First-principles data

rev-vdW-DF2 predicts that SiH4 adsorbed on Si-terminated Mo3Si(110) precovered with 17.7 F per nm² (1.35 nm² cell) (remark: this method missed its lab check on clean surfaces; the surface itself rearranges; it may split as it lands) has an adsorption energy (negative if bound) of -0.19 eV.

r2SCAN+rVV10 gives Si(OEt)4 adsorbed on W(110), with half a layer of O in threefold hollows (2×1) (coverage 0.88 per nm², intact) (remark: not checked against measurements) an adsorption energy (negative if bound) of -1.56 eV.

r2SCAN+rVV10//rev-vdW-DF2 gives SiCl4 adsorbed on Si-terminated tetragonal MoSi2(112) precovered with 14.5 F per nm² (1.24 nm² cell) (remark: the same calculation in rev-vdW-DF2 missed its lab check on clean surfaces; the surface itself rearranges; the layer has a lower arrangement that the search missed; may include a further rebuilding of the surface) an adsorption energy (negative if bound) of -0.55 eV and a change in adsorption energy from the clean surface (positive if weaker) of -0.12 eV.

rev-vdW-DF2 predicts that H2* on Mo(110) at an acac precoverage of 2.3 nm⁻² (1.75 nm² cell, acac: acetylacetonate) (remark: this method missed its lab check on clean surfaces; the layer has a lower arrangement that the search missed) has an adsorption energy (negative if bound) of -0.40 eV.

HSE06-D3//r2SCAN+rVV10 gives Si2H6 on non-crystalline HfO2 with 6.7 F per nm² (coverage 0.84 per nm², intact) (remark: not checked against measurements; one small patch, and a learned potential made the glass; the surface is metastable, as it has a lower form) an adsorption energy (negative if bound) of -0.77 eV.

HSE06-D3//r2SCAN+rVV10 predicts that Si2Cl6 adsorbed at the hydroxylated (111) facet of bixbyite-structured In2O3 bearing 3.4 bridging OH groups per nm² (coverage 0.56 per nm², intact) (remark: not checked against measurements; at best metastable, as a reacted form is lower in r2SCAN+rVV10; a bond of the surface opens) has an adsorption energy (negative if bound) of -2.24 eV.

optB88-vdW//rev-vdW-DF2 gives Al(C2H5)3/Al3Ti(110) (Al termination, CH3 precoverage 7.1 nm⁻²) (1.4 nm² cell) (remark: the same calculation in rev-vdW-DF2 missed its lab check on clean surfaces; it may split as it lands; the layer has a lower arrangement that the search missed; the search may have missed a lower arrangement of the layer; the layer is metastable) an adsorption energy (negative if bound) of -0.84 eV.

optB88-vdW//rev-vdW-DF2 predicts that AlI3 adsorbed on an Al/Ni-terminated NiAl(110) slab already carrying 1.2 iPr-amd per nm² (1.64 nm² cell, iPr-amd: N,N'-diisopropylacetamidinate) (remark: the same calculation in rev-vdW-DF2 missed its lab check on clean surfaces; a bond is so stretched that an adsorbate may be little more than its pieces; an adsorbed state may be short-lived; it may split as it lands) has an adsorption energy (negative if bound) of -1.81 eV.

RPBE//rev-vdW-DF2 gives Al(CH3)2Cl adsorbed on Ta-precovered (17.9 nm⁻²) Al-terminated Al3Ta(110) (1.4 nm² cell) (remark: the same calculation in rev-vdW-DF2 missed its lab check on clean surfaces; a bond is so stretched that an adsorbate may be little more than its pieces; an adsorbed state may be short-lived; it may split as it lands) an adsorption energy (negative if bound) of -2.30 eV and a change in adsorption energy from the clean surface (positive if weaker) of -1.67 eV.

rev-vdW-DF2//r2SCAN+rVV10 gives ClF3 on a suspended single layer of WSe2 (coverage 0.66 per nm², intact) (remark: not checked against measurements) an adsorption energy (negative if bound) of -0.48 eV.

rev-vdW-DF2 predicts that (CH3)2NNH2 adsorbed on the (111) face of rhodium already covered with 1.9 cyclopentadienyl ligands per square nanometer (1.57 nm² cell) (remark: this method missed its lab check on clean surfaces) has an adsorption energy (negative if bound) of -1.25 eV.

optB88-vdW//rev-vdW-DF2 gives adsorbed atomic Cl on Si-terminated, (112)-oriented tetragonal WSi2 predosed with N to a coverage of 7.2 × 10¹⁴ atoms/cm² (1.24 nm² cell) (remark: the same calculation in rev-vdW-DF2 missed its lab check on clean surfaces; the surface itself rearranges) an adsorption energy (negative if bound) of -3.84 eV and a change in adsorption energy from the clean surface (positive if weaker) of -0.04 eV.

rev-vdW-DF2 gives atomic Cl adsorbate on Si-terminated PtSi(011), indexed with b < a < c, with a preadsorbed Pt density of 7.6 per nm² (1.58 nm² cell) (remark: this method missed its lab check on clean surfaces; the surface itself rearranges; the layer has a lower arrangement that the search missed) an adsorption energy (negative if bound) of -3.48 eV and a change in adsorption energy from the clean surface (positive if weaker) of 0.33 eV.

r2SCAN+rVV10 in VASP predicts that Si2H6 adsorbed on bare hexagonal La2O3(0001) (coverage 0.83 per nm², intact) (remark: not checked against measurements; at best metastable, as a reacted form is lower in r2SCAN+rVV10) has an adsorption energy (negative if bound) of -0.70 eV.

rev-vdW-DF2 gives H2O adsorbed on Ir(111) precovered with 1.9 hfac per nm² (1.61 nm² cell, hfac: hexafluoroacetylacetonate) (remark: this method missed its lab check on clean surfaces; the layer rearranges into a higher form than its reference, and a lower one may exist) an adsorption energy (negative if bound) of -0.86 eV.

RPBE//rev-vdW-DF2 predicts that Si3H8 adsorbed on Si-terminated MnP-type RhSi(011) (axes b < a < c) precovered with 12.6 Si per nm² (1.58 nm² cell) (remark: the same calculation in rev-vdW-DF2 missed its lab check on clean surfaces; the search may have missed a lower arrangement of the layer) has an adsorption energy (negative if bound) of 0.34 eV.

ωB97M-V//r2SCAN+rVV10 gives CO on wurtzite ZnO(0001) fluorinated with 5.6 nm⁻² bridging F (coverage 0.92 per nm², intact) (remark: not checked against measurements; the slab has an unscreened polarization field) an adsorption energy (negative if bound) of -0.37 eV.

optB88-vdW//rev-vdW-DF2 gives cyclo[CH2CH2CH2CHCH]* on Pt(111) (remark: the same calculation in rev-vdW-DF2 missed its lab check) an adsorption energy (negative if bound) of -1.68 eV and a formation energy (against CH4(g) and H2(g)) of 3.12 eV.

r2SCAN+rVV10//rev-vdW-DF2 gives Al(CH3CH(CH2)CH3)3 adsorbed on Al-terminated RuAl(100) precovered with 1.9 Me-amd per nm² (1.61 nm² cell, Me-amd: N,N'-dimethylacetamidinate) (remark: the same calculation in rev-vdW-DF2 missed its lab check on clean surfaces) an adsorption energy (negative if bound) of -1.57 eV and a change in adsorption energy from the clean surface (positive if weaker) of 0.26 eV.

ωB97M-V//r2SCAN+rVV10 gives SnCl4 adsorbed at the bare (-111) face of monoclinic ZrO2 (coverage 0.75 per nm², intact) (remark: not checked against measurements) an adsorption energy (negative if bound) of -2.85 eV.

r2SCAN+rVV10 predicts that SiH3(NMe2) adsorbed on bare TiC(100) (coverage 0.82 per nm², intact) (remark: this method missed its lab check; at best metastable, as a reacted form is lower in r2SCAN+rVV10) has an adsorption energy (negative if bound) of -1.72 eV.

HSE06-D3//r2SCAN+rVV10 gives adsorbed CH4 on α-quartz SiO2(0001) carrying 9.7 F per square nanometre (coverage 0.70 per nm², intact) (remark: not checked against measurements) an adsorption energy (negative if bound) of -0.13 eV.

rev-vdW-DF2//r2SCAN+rVV10 predicts that SiH3(NiPr2) on the OH/H-terminated Si0.5Ge0.5(100) surface (OH on each dimer's Si, H on its Ge, on alternate sides of the row) (coverage 0.82 per nm², intact) (remark: not checked against measurements; one random arrangement of the alloy) has an adsorption energy (negative if bound) of -0.68 eV.

rev-vdW-DF2 gives Al(CH3CH(CH2)CH3)Cl2 adsorbed on Al/Cu-terminated η2-CuAl(001) (axes b < c < a) (remark: this method missed its lab check) an adsorption energy (negative if bound) of -2.23 eV and a formation energy (against Al(s), CH4(g), HCl(g) and H2(g)) of -1.84 eV.